Crystal, Space group, System, Method, Remark, "lg c_d at thermal equilibrium, 400 °C, stoichiometric material, c_d per lattice site", "lg c_d at thermal equilibrium, 400 °C, +0.2 at.% Mo off stoichiometry, c_d per lattice site", "lg c_d at thermal equilibrium, 400 °C, +0.2 at.% Si off stoichiometry, c_d per lattice site"
cubic Mo3Si (trimolybdenum silicide), #223, "Mo_Si–Si_i defect pair, lowest-energy configuration found", PBEsol + dilute-defect thermodynamics with r²SCAN vibrations, not checked against measurements, -50.0, -47.7, -52.3